DFT results

Compound, Symmetry, Method, Bulk modulus [GPa]
SnHgCuAgSe4, I-4, PBEsol, 58